Simulation summary

crystal; space group; system; method; remark; result
amorphous In-Zn oxide (In:Zn = 1:2); -; "Zn atom (neighbours O at 1.91, 1.94 and 1.95 Å; H at 1.70 Å; nearest metal In at 2.87 Å; 1.7 Å from the defect) at an O vacancy holding one H (charge -1; as H on metal; the missing O was bonded to 2 In and 2 Zn; nearest metals Zn at 1.9 Å, Zn at 2.0 Å, In at 2.2 Å, In at 2.4 Å and Zn at 3.3 Å)"; HSE06 ΔSCF on r2SCAN geometries; "not checked against measurements; a learned potential made the glass; it may ionize in a larger cell; metals trap two of the electrons, and in HSE06 such forms are almost never as stable as charge +1; without the cell's charged background, about 0.2 eV higher per unit of positive charge"; Zn 2p XPS binding energy shift vs. the mean over Zn atoms in the defect-free film 0.19 eV
gaseous Cu(NEt2)⁻; -; doublet, anion of: (diethylamido)copper; ωB97X-D3(BJ); -; Cu–N distance 1.925 Å
Y-substituted polar orthorhombic Hf₀.₅Zr₀.₅O₂ with Y on 6.25% of cation sites and 1.56% of the O sites vacant to compensate it; -; (001)-oriented film at 0% biaxial strain, single Hf₁₅Zr₁₅Y₂O₆₃ special quasirandom structure; r2SCAN+rVV10; -; "effective coordination number of oxygen 3.4; average bond length of O 2.140 Å"
zinc-blende SiGe; F-43m; C on Si's site next to a vacancy of Si, an ordered alloy, charge -1, spin 1/2, about Cs symmetry, nucleus: Si with 4 Ge at 2.40 to 2.41 Å, 2.41 Å from the atom with the most spin, mean of 2 alike; r2SCAN on HSE06 geometries; "the ground state is unsure; may be spin-contaminated"; spin density integrated over the atom's Voronoi cell 0.049 electrons
SiH₃SiH₂(a) → SiH₃(a) + SiH₂(a) on the molybdenum (111) surface; -; -; rev-vdW-DF2; not checked against measurements; energy change of the surface reaction, each species adsorbed on its own -1.94 eV
breaking of the In-O bond in a cluster model of In₂O₃, In(OH)F(H₂O)-OIn(OH)₂(H₂O), on reaction with HCl in the aqueous phase; -; 3 additional explicit water molecules, 1 M preassociated etchant, incoming ligand binds to the metal first; ωB97M-V/SMD//B3LYP-D4; "this method missed its lab check; includes the metal's uptake of water; the metal may hold too few waters; forms with a further bridge, which can be much lower, were left out"; "ΔE_elec of the reactant complex vs. separated reactants -170.9 kJ/mol; E_el(TS1, In-Cl formation) − E_el(separated reactants) -126.9 kJ/mol; INT electronic energy vs. separated reactants (non-water ligand added to metal, target bond unbroken) -188.5 kJ/mol; ΔE_elec of the In–O bond-breaking transition state TS2 vs. separated reactants -137.9 kJ/mol; ΔE_el(separated reactants → product complex) -148.3 kJ/mol"
Hf₀.₅Zr₀.₅O₂ (polar orthorhombic, Pca2_1) co-doped with Al on 6.25% and Gd on 6.25% of cation sites, with charge-compensating vacancies on 3.12% of the O sublattice; -; fully relaxed (zero stress), one Hf₁₄Zr₁₄Al₂Gd₂O₆₂ SQS realization, single ferroelectric domain, Voigt axes 1 ∥ long lattice vector and 3 ∥ P counted from fluorite; DFT-LDA; "not checked against measurements; functionals disagree widely"; e33 -3.12 C/m2
gas-phase reaction AlH2(CF3) → AlH(CF3) + H; -; -; a collision-limit estimate on r2SCAN-D4//PBE0-D3(BJ); not checked against measurements; "common logarithm of an upper bound on the high-pressure-limit rate constant in s⁻¹ at 200 °C -20.7; common logarithm of an upper bound on the high-pressure-limit rate constant in s⁻¹ at 300 °C -14.2; common logarithm of an upper bound on the high-pressure-limit rate constant in s⁻¹ at 400 °C -9.6"